Relaxed structures from a DFT study of Mg at the coincidence interface of Ir(111) with β-Si3N4(0001)

They can include metastable forms and reference structures, such as a clean host or a free molecule. Learned potentials proposed many of the starting structures, and made any amorphous part.

A periodic cell (Ir124MgN96Si72), relaxed in r2SCAN with the first 67 atoms held:
293
Lattice="13.5935 0 0 -6.7967 11.7723 0 -0.6622 -0.2067 22.9038" pbc="T T T"
Ir -0.175 1.789 1.442
Ir 5.171 1.795 1.435
Ir 10.735 1.868 1.389
Ir 0.954 4.197 1.37
Ir -2.969 6.338 1.383
Ir -3.002 11.196 1.44
Ir -0.253 11.193 1.434
Ir 9.219 4.051 1.47
Ir 7.773 6.46 1.53
Ir -0.32 6.565 1.455
Ir 2.485 6.605 1.521
Ir 5.256 11.116 1.526
Ir -1.621 4.132 1.635
Ir 3.691 4.161 1.587
Ir 6.486 4.155 1.584
Ir -4.312 8.729 1.578
Ir 1.13 8.877 1.57
Ir 3.842 8.855 1.643
Ir -5.702 11.151 1.582
Ir 2.544 11.29 1.57
Ir 2.469 1.737 1.694
Ir 7.839 1.787 1.68
Ir 5.148 6.513 1.658
Ir 6.515 8.815 1.656
Ir -1.596 8.893 1.679
Si 2.797 -0.15 20.997
N 4.523 0.003 20.964
N 11.264 1.145 21
N 2.027 1.412 20.97
N 6.979 1.462 20.963
Si 5.244 1.575 20.997
N 0.154 5.288 21.009
N 8.917 5.367 21.014
N -2.249 8.92 20.965
N 1.953 9.21 21.017
N 6.962 9.413 21.047
Si -1.275 10.36 20.984
Si -1.239 2.528 21.108
Si 9.57 3.732 21.108
N 4.636 4.958 21.062
Si -1.589 5.54 21.111
Si 5.614 6.447 21.135
Si 2.742 7.613 21.112
Si 5.185 9.518 21.121
N -2.284 3.933 21.216
N 4.514 7.858 21.194
N 8.872 -0.081 22.366
Si 10.645 0.282 22.378
Si 7.887 1.444 22.43
Si 1.595 2.211 22.436
N 4.719 2.359 22.413
N 2.426 3.825 22.381
Si 4.23 4.003 22.446
Si 1.222 5.179 22.379
Si 8.481 6.345 22.387
N 6.786 6.453 22.375
N 2.162 6.594 22.355
N -4.546 8.063 22.375
Si -2.733 8.147 22.429
Si -5.604 9.538 22.435
Si 1.342 10.043 22.408
N -0.333 10.408 22.403
N 4.593 10.528 22.363
N -4.419 10.777 22.409
N -0.151 2.511 22.5
N 9.013 2.805 22.5
N -2.12 6.487 22.5
Ir 11.983 1.028 3.636
Ir 1.074 5.689 3.634
Ir 9.278 5.683 3.642
Ir 3.865 0.97 3.738
Ir 6.496 0.968 3.741
Ir 5.147 3.342 3.747
Ir -4.334 10.389 3.741
Ir 1.109 10.446 3.732
Ir -1.63 10.459 3.746
Ir 1.073 0.987 3.799
Ir 9.281 1.034 3.804
Ir -0.257 3.342 3.789
Ir 2.43 3.34 3.832
Ir 7.909 3.374 3.796
Ir 10.626 3.363 3.81
Ir -1.612 5.694 3.787
Ir 3.776 5.709 3.784
Ir 6.527 5.681 3.782
Ir -2.968 8.028 3.803
Ir -0.247 8.043 3.77
Ir 7.907 8.028 3.775
Ir 2.438 8.073 3.768
Ir 5.173 8.059 3.823
Ir 3.848 10.449 3.772
Ir 6.555 10.418 3.801
Ir 7.909 0.223 5.937
Ir -2.981 9.624 5.947
Ir -0.257 9.63 5.946
Ir -0.274 0.198 6.014
Ir 2.441 0.206 5.975
Ir 5.174 0.221 5.984
Ir 10.635 0.202 5.983
Ir -1.621 2.54 5.977
Ir 1.083 2.55 6.009
Ir 3.814 2.553 5.981
Ir 6.547 2.558 5.965
Ir 9.267 2.581 6.001
Ir -2.989 4.932 5.984
Ir -0.242 4.912 5.972
Ir 2.455 4.928 5.971
Ir 5.155 4.901 5.973
Ir 7.888 4.935 5.985
Ir -4.357 7.264 5.955
Ir -1.607 7.257 5.958
Ir 1.127 7.274 5.975
Ir 3.805 7.279 6.012
Ir 6.53 7.261 6.016
Ir -5.694 9.618 5.992
Ir 2.456 9.636 5.963
Ir 5.18 9.632 6.012
Ir -0.242 6.485 8.135
Ir -1.617 8.822 8.12
Ir 1.1 8.838 8.14
Ir -2.968 11.176 8.118
Ir -0.185 11.249 8.14
Ir 2.488 11.199 8.146
Ir 2.472 1.745 8.23
Ir 5.196 1.783 8.175
Ir 7.918 1.797 8.187
Ir 10.65 1.786 8.215
Ir -1.603 4.14 8.157
Ir 1.097 4.143 8.201
Ir 3.801 4.132 8.181
Ir 6.547 4.13 8.18
Ir 9.268 4.151 8.222
Ir -3.056 6.542 8.207
Ir 5.17 6.469 8.201
Ir 7.903 6.506 8.226
Ir -4.353 8.825 8.224
Ir 3.802 8.835 8.194
Ir 6.541 8.825 8.247
Ir -5.711 11.194 8.236
Ir -0.268 1.749 8.258
Ir 2.425 6.482 8.341
Ir 5.18 11.156 8.335
Ir -1.667 5.825 10.248
Ir -1.485 10.418 10.166
Ir 9.295 0.991 10.324
Ir 2.449 3.327 10.336
Ir -0.268 8.028 10.291
Ir 5.055 7.975 10.335
Ir 1.175 10.387 10.349
Ir -4.305 10.462 10.322
Ir 3.93 0.914 10.399
Ir 6.718 0.977 10.441
Ir -0.226 3.253 10.418
Ir 5.215 3.276 10.403
Ir 7.946 3.366 10.411
Ir 10.691 3.402 10.419
Ir 6.515 5.683 10.384
Ir 11.898 0.94 10.489
Ir 1.174 1.031 10.502
Ir 3.811 5.542 10.475
Ir 9.228 5.779 10.462
Ir -2.89 8.189 10.528
Ir 6.612 10.359 10.466
Ir 0.968 5.616 10.575
Ir 2.307 7.999 10.656
Ir 3.811 10.346 10.667
Mg 7.946 8.088 11.092
N 2.168 9.663 11.968
Si 5.164 1.832 12.413
Si 9.37 3.768 12.448
Si -1.438 10.382 12.433
N 4.32 0.195 12.491
N 11.575 1.085 12.519
N 1.69 1.226 12.504
N 6.8 1.345 12.501
Si -1.181 2.573 12.502
N -2.402 3.866 12.507
N 0.14 5.423 12.522
N 8.987 5.426 12.518
Si -1.585 5.523 12.498
Si 5.763 6.313 12.465
Si 3.21 6.901 12.507
N 4.756 7.831 12.478
N -2.332 8.892 12.469
N 6.933 9.416 12.469
Si 5.207 9.545 12.483
Si -4.209 11.538 12.458
N 4.24 5.404 12.643
Si 1.54 10.227 13.643
N 9.055 0.061 13.684
N -0.254 10.329 13.743
Si 10.836 0.224 13.796
Si 7.941 1.431 13.774
Si 1.457 2.294 13.822
N 2.193 3.911 13.767
N -4.619 7.887 13.759
Si -2.844 8.027 13.829
N 4.701 2.639 13.879
N 8.936 2.884 13.873
Si 3.902 4.189 13.885
Si 1.145 5.337 13.873
Si 8.368 6.246 13.872
N 6.617 6.322 13.948
N -2.117 6.418 13.901
N 2.225 6.746 13.91
Si -5.639 9.339 13.854
N 4.684 10.362 13.918
N -4.565 10.692 13.929
N -0.243 2.617 13.956
N 1.99 9.318 15.142
N 4.516 0.024 15.215
Si -1.24 10.334 15.231
N 11.306 1.063 15.284
N 1.998 1.451 15.281
N 6.983 1.457 15.264
Si 5.225 1.667 15.264
Si -1.27 2.515 15.335
Si 9.511 3.747 15.3
N -2.322 3.937 15.296
N 4.477 5.006 15.333
N 0.171 5.395 15.325
N 8.825 5.376 15.323
Si -1.597 5.558 15.327
Si 5.544 6.416 15.334
Si 2.718 7.695 15.267
N 4.496 7.856 15.259
N -2.289 8.894 15.27
N 6.971 9.306 15.309
Si 5.211 9.483 15.32
Si -4.055 11.609 15.298
Si 1.522 10.163 16.637
N 9.033 0.012 16.669
Si 10.797 0.199 16.71
Si 7.986 1.447 16.691
Si 1.511 2.325 16.715
N 4.742 2.517 16.719
N 9.016 2.893 16.743
N 2.231 3.952 16.727
Si 1.188 5.395 16.734
Si 8.312 6.24 16.741
N 2.207 6.855 16.723
N -4.563 7.865 16.715
Si -2.795 8.049 16.713
Si -5.609 9.301 16.732
N -0.246 10.317 16.667
N -4.572 10.747 16.729
N -0.26 2.49 16.763
Si 3.997 4.131 16.753
N -2.069 6.429 16.763
N 6.541 6.41 16.765
N 4.726 10.349 16.753
N 4.512 0.011 18.117
N 2.002 1.452 18.149
N 7.004 1.462 18.138
Si 5.231 1.635 18.144
N -2.273 8.897 18.143
N 2.006 9.298 18.107
Si -1.238 10.346 18.119
N 11.312 1.051 18.154
Si -1.25 2.497 18.199
Si 9.535 3.75 18.187
N -2.292 3.935 18.216
N 4.522 4.983 18.192
N 0.198 5.4 18.172
N 8.796 5.364 18.173
Si -1.57 5.558 18.198
Si 5.552 6.432 18.209
Si 2.739 7.68 18.17
N 4.505 7.862 18.2
N 6.991 9.32 18.176
Si 5.219 9.485 18.195
Si -4.054 11.601 18.152
N 9.046 0.002 19.612
Si 10.81 0.197 19.588
Si 8.009 1.449 19.569
Si 1.517 2.322 19.584
N -0.255 2.484 19.639
N 4.744 2.498 19.583
N 9.036 2.9 19.633
N 2.25 3.946 19.645
Si 4.032 4.121 19.626
Si 1.198 5.382 19.598
Si 8.318 6.232 19.605
N -2.051 6.418 19.642
N 6.558 6.432 19.634
N 2.245 6.811 19.607
N -4.561 7.861 19.634
Si -2.787 8.036 19.578
Si -5.607 9.315 19.611
Si 1.519 10.144 19.566
N -0.241 10.332 19.553
N 4.722 10.348 19.624
N -4.556 10.739 19.583

A periodic cell (Ir125MgN96Si72), relaxed in r2SCAN with the first 67 atoms held:
294
Lattice="13.5935 0 0 -6.7967 11.7723 0 -0.6622 -0.2067 22.9038" pbc="T T T"
Ir -0.175 1.789 1.442
Ir 5.171 1.795 1.435
Ir 10.735 1.868 1.389
Ir 0.954 4.197 1.37
Ir -2.969 6.338 1.383
Ir -3.002 11.196 1.44
Ir -0.253 11.193 1.434
Ir 9.219 4.051 1.47
Ir 7.773 6.46 1.53
Ir -0.32 6.565 1.455
Ir 2.485 6.605 1.521
Ir 5.256 11.116 1.526
Ir -1.621 4.132 1.635
Ir 3.691 4.161 1.587
Ir 6.486 4.155 1.584
Ir -4.312 8.729 1.578
Ir 1.13 8.877 1.57
Ir 3.842 8.855 1.643
Ir -5.702 11.151 1.582
Ir 2.544 11.29 1.57
Ir 2.469 1.737 1.694
Ir 7.839 1.787 1.68
Ir 5.148 6.513 1.658
Ir 6.515 8.815 1.656
Ir -1.596 8.893 1.679
Si 2.797 -0.15 20.997
N 4.523 0.003 20.964
N 11.264 1.145 21
N 2.027 1.412 20.97
N 6.979 1.462 20.963
Si 5.244 1.575 20.997
N 0.154 5.288 21.009
N 8.917 5.367 21.014
N -2.249 8.92 20.965
N 1.953 9.21 21.017
N 6.962 9.413 21.047
Si -1.275 10.36 20.984
Si -1.239 2.528 21.108
Si 9.57 3.732 21.108
N 4.636 4.958 21.062
Si -1.589 5.54 21.111
Si 5.614 6.447 21.135
Si 2.742 7.613 21.112
Si 5.185 9.518 21.121
N -2.284 3.933 21.216
N 4.514 7.858 21.194
N 8.872 -0.081 22.366
Si 10.645 0.282 22.378
Si 7.887 1.444 22.43
Si 1.595 2.211 22.436
N 4.719 2.359 22.413
N 2.426 3.825 22.381
Si 4.23 4.003 22.446
Si 1.222 5.179 22.379
Si 8.481 6.345 22.387
N 6.786 6.453 22.375
N 2.162 6.594 22.355
N -4.546 8.063 22.375
Si -2.733 8.147 22.429
Si -5.604 9.538 22.435
Si 1.342 10.043 22.408
N -0.333 10.408 22.403
N 4.593 10.528 22.363
N -4.419 10.777 22.409
N -0.151 2.511 22.5
N 9.013 2.805 22.5
N -2.12 6.487 22.5
Ir 11.982 1.027 3.635
Ir 1.072 5.693 3.632
Ir 9.275 5.686 3.648
Ir 3.862 0.973 3.74
Ir 6.497 0.974 3.744
Ir 5.148 3.346 3.748
Ir -4.331 10.392 3.743
Ir 1.109 10.447 3.735
Ir -1.622 10.468 3.737
Ir 1.073 0.991 3.798
Ir 9.279 1.035 3.807
Ir -0.259 3.343 3.788
Ir 2.429 3.341 3.829
Ir 7.903 3.367 3.787
Ir 10.621 3.364 3.809
Ir -1.615 5.697 3.784
Ir 3.776 5.71 3.784
Ir 6.528 5.684 3.79
Ir -2.97 8.032 3.807
Ir -0.25 8.046 3.77
Ir 7.907 8.027 3.768
Ir 2.439 8.075 3.769
Ir 5.171 8.062 3.826
Ir 6.551 10.421 3.804
Ir 3.841 10.454 3.763
Ir 7.905 0.225 5.933
Ir -2.997 9.63 5.945
Ir -0.264 9.635 5.944
Ir -0.277 0.202 6.015
Ir 2.438 0.212 5.974
Ir 5.168 0.219 5.991
Ir 10.634 0.205 5.983
Ir -1.624 2.546 5.976
Ir 1.082 2.554 6.007
Ir 3.811 2.558 5.979
Ir 6.545 2.567 5.973
Ir 9.265 2.588 6.004
Ir -2.99 4.936 5.985
Ir -0.243 4.91 5.965
Ir 2.45 4.931 5.968
Ir 5.151 4.903 5.974
Ir 7.886 4.939 5.992
Ir -4.359 7.266 5.954
Ir -1.609 7.257 5.953
Ir 1.127 7.276 5.969
Ir 3.799 7.277 6.013
Ir 6.528 7.265 6.017
Ir -5.695 9.626 5.979
Ir 2.462 9.643 5.955
Ir 5.183 9.631 6.022
Ir -0.252 6.485 8.123
Ir -1.628 8.829 8.102
Ir 1.101 8.847 8.122
Ir -2.983 11.177 8.127
Ir -0.189 11.25 8.144
Ir 2.477 11.202 8.145
Ir 2.475 1.754 8.23
Ir 5.19 1.785 8.18
Ir 7.913 1.796 8.182
Ir 10.647 1.794 8.217
Ir -1.605 4.148 8.158
Ir 1.095 4.143 8.197
Ir 3.8 4.135 8.185
Ir 6.539 4.13 8.188
Ir 9.264 4.156 8.22
Ir -3.037 6.53 8.201
Ir 5.154 6.461 8.19
Ir -4.346 8.825 8.223
Ir 3.791 8.836 8.189
Ir 6.517 8.84 8.227
Ir -5.71 11.213 8.226
Ir -0.272 1.753 8.251
Ir 7.905 6.512 8.254
Ir 5.171 11.163 8.325
Ir 2.416 6.49 8.353
Ir -0.279 8.04 10.247
Ir -1.498 10.413 10.169
Ir 9.291 0.996 10.322
Ir 2.449 3.337 10.334
Ir -1.663 5.816 10.257
Ir 5.078 7.992 10.336
Ir 1.163 10.39 10.344
Ir 3.918 0.912 10.398
Ir 6.711 0.981 10.441
Ir -0.233 3.273 10.42
Ir 5.214 3.284 10.419
Ir 7.949 3.357 10.425
Ir 10.683 3.407 10.412
Ir 6.534 5.684 10.399
Ir -4.33 10.441 10.357
Ir 11.904 0.932 10.477
Ir 1.166 1.051 10.486
Ir 3.808 5.554 10.484
Ir 9.215 5.796 10.496
Ir 7.858 8.095 10.453
Ir 6.586 10.407 10.498
Ir 0.969 5.625 10.567
Ir -2.915 8.194 10.553
Ir 2.308 8.005 10.675
Ir 3.798 10.359 10.662
N 2.176 9.677 11.984
Si 5.175 1.832 12.408
Si 9.327 3.757 12.436
N 6.977 9.354 12.388
Si 5.224 9.532 12.448
Si -1.456 10.417 12.423
Si -4.22 11.546 12.448
N 4.308 0.2 12.506
N 11.611 1.069 12.515
N 1.675 1.223 12.505
N 6.789 1.278 12.531
Si -1.167 2.561 12.486
N -2.427 3.819 12.52
Si -1.651 5.443 12.489
N 9.033 5.432 12.545
Si 5.774 6.311 12.469
Si 3.218 6.906 12.498
N 4.771 7.826 12.479
N -2.228 8.84 12.537
N 0.105 5.58 12.587
N 4.234 5.416 12.671
Mg -0.162 7.743 12.908
Si 1.605 10.256 13.644
N 9.085 0.078 13.698
N -0.219 10.195 13.731
Si 10.873 0.225 13.788
Si 7.943 1.43 13.779
Si 1.457 2.28 13.819
N 2.198 3.903 13.766
N -4.609 7.875 13.829
Si -5.619 9.307 13.815
N 4.712 2.635 13.882
N 8.916 2.889 13.88
Si 3.915 4.182 13.887
Si 1.148 5.293 13.893
Si 8.371 6.245 13.871
N -2.04 6.461 13.905
N 2.151 6.801 13.887
Si -2.89 8.038 13.873
N 4.724 10.355 13.895
N -4.56 10.674 13.913
N -0.237 2.647 13.953
N 6.623 6.312 13.952
N 2.013 9.322 15.146
N 4.532 0.005 15.204
Si -1.231 10.318 15.245
N 11.327 1.06 15.28
N 2.004 1.44 15.277
N 6.99 1.435 15.271
Si 5.235 1.658 15.263
Si -1.263 2.519 15.331
Si 9.505 3.748 15.299
N -2.321 3.941 15.292
N 4.47 5.004 15.337
N 0.179 5.395 15.344
N 8.836 5.379 15.327
Si -1.591 5.55 15.346
Si 5.553 6.404 15.333
Si 2.735 7.697 15.277
N 4.503 7.845 15.251
N -2.277 8.883 15.297
N 6.984 9.296 15.282
Si 5.229 9.476 15.305
Si -4.051 11.594 15.285
Si 1.538 10.166 16.647
N 9.046 0.011 16.671
Si 10.812 0.196 16.706
Si 7.995 1.443 16.697
Si 1.515 2.316 16.714
N 4.747 2.508 16.716
N 9.021 2.891 16.743
N 2.236 3.945 16.726
Si 8.317 6.237 16.745
N 2.214 6.853 16.723
N -4.558 7.861 16.732
Si -2.796 8.043 16.738
Si -5.605 9.295 16.719
N -0.232 10.308 16.671
N 4.736 10.342 16.739
N -4.564 10.74 16.72
N -0.254 2.494 16.759
Si 4.002 4.123 16.757
Si 1.199 5.388 16.751
N -2.062 6.426 16.771
N 6.545 6.403 16.765
N 4.517 0.006 18.11
N 2.005 1.446 18.147
N 7.009 1.457 18.139
Si 5.237 1.63 18.144
N 2.014 9.296 18.11
Si -1.232 10.344 18.125
Si -4.051 11.595 18.148
N 11.321 1.046 18.151
Si -1.245 2.494 18.199
Si 9.538 3.747 18.189
N -2.288 3.931 18.214
N 4.525 4.979 18.191
N 0.203 5.398 18.179
N 8.8 5.361 18.175
Si -1.566 5.552 18.208
Si 5.556 6.428 18.21
Si 2.747 7.678 18.175
N 4.51 7.859 18.195
N -2.267 8.895 18.154
N 6.995 9.319 18.166
Si 5.225 9.483 18.189
N 9.05 0.001 19.61
Si 10.815 0.196 19.588
Si 8.011 1.448 19.573
Si 1.519 2.319 19.585
N -0.253 2.483 19.637
N 4.746 2.496 19.579
N 9.039 2.898 19.632
N 2.253 3.944 19.642
Si 4.035 4.118 19.629
Si 1.202 5.379 19.606
Si 8.319 6.23 19.608
N -2.051 6.416 19.642
N 6.559 6.431 19.633
N 2.248 6.809 19.606
N -4.561 7.86 19.635
Si -2.788 8.034 19.586
Si -5.607 9.313 19.609
Si 1.524 10.144 19.571
N -0.236 10.332 19.554
N 4.725 10.346 19.617
N -4.554 10.737 19.579

A periodic cell (Ir124MgN96Si72), relaxed in r2SCAN with the first 67 atoms held:
293
Lattice="13.5935 0 0 -6.7967 11.7723 0 -0.6622 -0.2067 22.9038" pbc="T T T"
Ir -0.175 1.789 1.442
Ir 5.171 1.795 1.435
Ir 10.735 1.868 1.389
Ir 0.954 4.197 1.37
Ir -2.969 6.338 1.383
Ir -3.002 11.196 1.44
Ir -0.253 11.193 1.434
Ir 9.219 4.051 1.47
Ir 7.773 6.46 1.53
Ir -0.32 6.565 1.455
Ir 2.485 6.605 1.521
Ir 5.256 11.116 1.526
Ir -1.621 4.132 1.635
Ir 3.691 4.161 1.587
Ir 6.486 4.155 1.584
Ir -4.312 8.729 1.578
Ir 1.13 8.877 1.57
Ir 3.842 8.855 1.643
Ir -5.702 11.151 1.582
Ir 2.544 11.29 1.57
Ir 2.469 1.737 1.694
Ir 7.839 1.787 1.68
Ir 5.148 6.513 1.658
Ir 6.515 8.815 1.656
Ir -1.596 8.893 1.679
Si 2.797 -0.15 20.997
N 4.523 0.003 20.964
N 11.264 1.145 21
N 2.027 1.412 20.97
N 6.979 1.462 20.963
Si 5.244 1.575 20.997
N 0.154 5.288 21.009
N 8.917 5.367 21.014
N -2.249 8.92 20.965
N 1.953 9.21 21.017
N 6.962 9.413 21.047
Si -1.275 10.36 20.984
Si -1.239 2.528 21.108
Si 9.57 3.732 21.108
N 4.636 4.958 21.062
Si -1.589 5.54 21.111
Si 5.614 6.447 21.135
Si 2.742 7.613 21.112
Si 5.185 9.518 21.121
N -2.284 3.933 21.216
N 4.514 7.858 21.194
N 8.872 -0.081 22.366
Si 10.645 0.282 22.378
Si 7.887 1.444 22.43
Si 1.595 2.211 22.436
N 4.719 2.359 22.413
N 2.426 3.825 22.381
Si 4.23 4.003 22.446
Si 1.222 5.179 22.379
Si 8.481 6.345 22.387
N 6.786 6.453 22.375
N 2.162 6.594 22.355
N -4.546 8.063 22.375
Si -2.733 8.147 22.429
Si -5.604 9.538 22.435
Si 1.342 10.043 22.408
N -0.333 10.408 22.403
N 4.593 10.528 22.363
N -4.419 10.777 22.409
N -0.151 2.511 22.5
N 9.013 2.805 22.5
N -2.12 6.487 22.5
Ir 11.978 1.025 3.637
Ir 1.071 5.691 3.63
Ir 9.273 5.685 3.649
Ir 3.861 0.972 3.742
Ir 6.496 0.969 3.744
Ir 5.146 3.343 3.749
Ir 1.107 10.444 3.733
Ir -1.624 10.465 3.739
Ir 1.068 0.99 3.794
Ir 9.274 1.033 3.81
Ir 2.428 3.343 3.829
Ir -0.266 3.352 3.807
Ir 7.901 3.366 3.789
Ir 10.616 3.362 3.804
Ir -1.615 5.699 3.787
Ir 3.772 5.708 3.785
Ir 6.527 5.684 3.79
Ir -2.97 8.029 3.808
Ir -0.252 8.046 3.781
Ir 7.904 8.025 3.769
Ir 2.434 8.072 3.772
Ir 5.167 8.059 3.824
Ir -4.328 10.388 3.759
Ir 3.829 10.443 3.779
Ir 6.545 10.421 3.799
Ir 7.9 0.218 5.941
Ir -0.281 0.2 6.013
Ir 2.432 0.213 5.969
Ir 5.164 0.211 5.991
Ir 10.625 0.203 5.989
Ir -1.635 2.535 5.971
Ir 1.078 2.549 6.005
Ir 3.808 2.555 5.979
Ir 6.543 2.563 5.972
Ir 9.262 2.586 6.01
Ir -2.989 4.934 5.989
Ir -0.246 4.913 5.978
Ir 2.445 4.93 5.972
Ir 5.15 4.9 5.973
Ir 7.886 4.937 5.989
Ir -4.359 7.265 5.958
Ir -1.606 7.259 5.973
Ir 1.117 7.272 5.991
Ir 3.792 7.277 6.016
Ir 6.524 7.265 6.018
Ir -5.702 9.625 5.975
Ir -2.992 9.623 5.956
Ir -0.266 9.624 5.963
Ir 2.454 9.638 5.969
Ir 5.181 9.627 6.022
Ir -2.993 11.176 8.128
Ir -0.196 11.235 8.149
Ir -0.279 1.751 8.247
Ir 2.469 1.752 8.227
Ir 5.187 1.78 8.176
Ir 7.907 1.79 8.186
Ir 10.641 1.788 8.221
Ir -1.605 4.135 8.153
Ir 1.09 4.138 8.201
Ir 3.795 4.136 8.182
Ir 6.535 4.131 8.183
Ir 9.26 4.157 8.223
Ir -3.041 6.546 8.213
Ir -0.252 6.508 8.18
Ir 5.146 6.461 8.186
Ir -4.359 8.831 8.227
Ir -1.616 8.809 8.152
Ir 1.071 8.839 8.153
Ir 3.784 8.833 8.199
Ir 6.515 8.843 8.222
Ir -5.716 11.213 8.221
Ir 2.468 11.193 8.158
Ir 7.898 6.513 8.259
Ir 5.163 11.161 8.322
Ir 2.398 6.492 8.36
Ir -1.69 5.787 10.236
Ir -1.504 10.418 10.165
Ir 9.284 0.989 10.33
Ir 2.45 3.325 10.335
Ir 5.085 7.99 10.334
Ir -4.328 10.448 10.35
Ir 3.921 0.907 10.396
Ir 6.706 0.972 10.441
Ir -0.245 3.265 10.408
Ir 5.209 3.284 10.408
Ir 7.933 3.35 10.418
Ir 10.674 3.407 10.422
Ir 6.529 5.674 10.388
Ir 1.124 10.361 10.352
Ir 11.895 0.925 10.478
Ir 1.16 1.045 10.489
Ir 0.976 5.61 10.506
Ir 3.799 5.554 10.484
Ir 9.214 5.806 10.507
Ir 7.826 8.102 10.484
Ir -2.939 8.165 10.453
Ir 6.577 10.418 10.501
Ir 3.777 10.342 10.649
Ir 2.266 7.978 10.655
Mg -0.36 7.871 11.476
N 2.143 9.643 11.965
Si 5.172 1.847 12.411
Si 9.358 3.753 12.446
N 7.008 9.321 12.361
Si 5.241 9.53 12.438
Si -1.416 10.424 12.431
Si -4.209 11.564 12.446
N 4.321 0.205 12.498
N 11.598 1.076 12.506
N 1.69 1.246 12.497
N 6.802 1.334 12.511
Si -1.169 2.565 12.489
N -2.405 3.841 12.514
N 8.998 5.416 12.523
Si -1.608 5.486 12.497
N 0.134 5.63 12.523
Si 5.792 6.314 12.47
Si 3.231 6.916 12.498
N 4.785 7.828 12.466
N -2.121 8.793 12.465
N 4.259 5.414 12.648
Si 1.564 10.235 13.648
N 9.082 0.059 13.678
N 2.184 3.939 13.746
N -0.229 10.342 13.75
Si 10.867 0.217 13.781
Si 7.951 1.424 13.777
Si 1.462 2.313 13.813
N -4.544 7.883 13.795
Si -2.792 8.011 13.837
Si -5.578 9.296 13.803
N -0.238 2.641 13.947
N 4.699 2.645 13.879
N 8.939 2.878 13.879
Si 3.904 4.202 13.881
Si 1.149 5.379 13.866
N 6.648 6.338 13.949
Si 8.402 6.261 13.868
N -2.123 6.385 13.911
N 2.252 6.765 13.911
N 4.753 10.359 13.88
N -4.55 10.687 13.9
N 2.015 9.325 15.144
N 4.525 0.022 15.21
Si -1.222 10.339 15.237
N 11.328 1.054 15.272
N 2.005 1.456 15.267
N 6.992 1.45 15.265
Si 5.232 1.669 15.261
Si -1.261 2.514 15.33
Si 9.516 3.746 15.302
N -2.315 3.928 15.303
N 4.489 5.01 15.33
N 0.181 5.407 15.323
N 8.838 5.375 15.323
Si -1.591 5.546 15.335
Si 5.566 6.415 15.329
Si 2.747 7.702 15.272
N 4.521 7.859 15.252
N -2.254 8.889 15.273
N 7.008 9.293 15.263
Si 5.251 9.479 15.296
Si -4.049 11.609 15.281
Si 1.537 10.167 16.641
N 9.048 0.013 16.667
Si 10.815 0.196 16.7
Si 7.995 1.446 16.693
Si 1.52 2.325 16.709
N 4.751 2.517 16.717
N 9.023 2.892 16.745
N 2.241 3.953 16.718
Si 1.2 5.398 16.731
Si 8.326 6.239 16.741
N 2.222 6.858 16.722
N -4.548 7.863 16.72
Si -2.782 8.047 16.714
Si -5.593 9.296 16.71
N -0.23 10.322 16.672
N 4.752 10.347 16.73
N -4.563 10.748 16.714
N -0.251 2.491 16.758
Si 4.008 4.133 16.75
N -2.06 6.425 16.765
N 6.554 6.409 16.765
N 4.518 0.01 18.113
N 11.323 1.047 18.148
N 2.008 1.452 18.144
N 7.011 1.46 18.137
Si 5.238 1.634 18.142
N -2.264 8.897 18.143
N 2.017 9.299 18.109
Si -1.23 10.347 18.12
Si -4.048 11.6 18.145
Si -1.243 2.496 18.196
Si 9.542 3.749 18.189
N -2.285 3.933 18.217
N 4.529 4.983 18.19
N 0.207 5.4 18.169
N 8.804 5.363 18.175
Si -1.563 5.556 18.201
Si 5.56 6.432 18.207
Si 2.749 7.68 18.172
N 4.513 7.863 18.196
N 7.001 9.319 18.158
Si 5.23 9.485 18.183
N 9.051 0.003 19.612
Si 10.816 0.196 19.585
Si 8.012 1.449 19.571
Si 1.52 2.321 19.582
N -0.252 2.483 19.638
N 4.748 2.498 19.581
N 9.04 2.899 19.633
N 2.254 3.945 19.642
Si 4.037 4.12 19.624
Si 1.202 5.381 19.598
Si 8.321 6.232 19.605
N -2.047 6.418 19.641
N 6.561 6.433 19.635
N 2.249 6.81 19.606
N -4.558 7.862 19.634
Si -2.785 8.036 19.577
Si -5.606 9.315 19.604
Si 1.524 10.145 19.567
N -0.236 10.333 19.555
N 4.729 10.347 19.615
N -4.553 10.74 19.577
